Computed values

Q: What does r2SCAN give for Bi on AlGaSb2(001)?
A: The specific interface energy γi is 0.49 J m-2.

Q: What does r2SCAN give for ZrIr3 on AlGaAs2(001)?
A: The specific interface energy γi is 0.34 J m-2.

Q: What does r2SCAN give for GaP(001) contacted by Cd?
A: The specific interface energy γi is 0.76 J m-2.

Q: What does r2SCAN give for c-BN(110) contacted by ScCu2Ga?
A: The specific interface energy γi is 2.70 J m-2.

Task: estimate the r2SCAN result for BP(001) contacted by Rh.
Answer: specific interface energy γi 0.21 J m-2

Task: estimate the r2SCAN result for 3C-SiC(001) contacted by TiB2.
Answer: specific interface energy γi 2.21 J m-2

Task: estimate the r2SCAN result for ZnSe(001) contacted by RuO2.
Answer: specific interface energy γi 0.14 J m-2

Task: estimate the r2SCAN result for β-Ga2O3(-201) contacted by Ta2Si.
Answer: specific interface energy γi -0.94 J m-2